First-principles data

[r²SCAN] Ba2La4CuPtO10 [Cmmm, #65]: conduction-band effective mass = 26.00 mₑ
[r2SCAN+U] MnGa2MoO8 [Cmmm, #65]: conduction-band effective mass = 0.81 mₑ
[r²SCAN] PtSiS [Pbca, #61]: conduction-band effective mass = 0.28 mₑ
[HSE06 with spin–orbit coupling] Bi2Se2S [R-3m]: conduction-band effective mass = 0.10 mₑ
[r²SCAN] MgP [P4_2/mnm, #136]: conduction-band effective mass = 0.33 mₑ
[r2SCAN+U] FeV2O6 [C2/m, #12]: conduction-band effective mass = 5.70 mₑ
[r2SCAN+rVV10] ordered Rb0.2K0.8Br [I4/mmm, #139]: conduction-band effective mass = 0.39 mₑ
[r2SCAN+rVV10] TlCuTcBr6 [P312, #149]: conduction-band effective mass = 4.10 mₑ
[r2SCAN+rVV10] KBr2F8 [C2/m, #12]: conduction-band effective mass = 5.50 mₑ
[r²SCAN] Al2Te4O11 [P21/c]: conduction-band effective mass = 5.40 mₑ
[r2SCAN+rVV10] ordered Na0.75Li0.25At [Cmmm, #65]: conduction-band effective mass = 0.21 mₑ
[r²SCAN] Li3Sc2TiS6 [C2/m, #12]: conduction-band effective mass = 0.85 mₑ
[r²SCAN] RbNTeO3F4 [P-1, #2]: conduction-band effective mass = 17.00 mₑ
[r²SCAN] Na2LiAgCl4 [Imma]: conduction-band effective mass = 0.41 mₑ
[r2SCAN+U] KBaCrO4 [Pnma, #62]: conduction-band effective mass = 5.20 mₑ
[r2SCAN+rVV10] CsRbGd2S4 [P-6m2]: conduction-band effective mass = 0.61 mₑ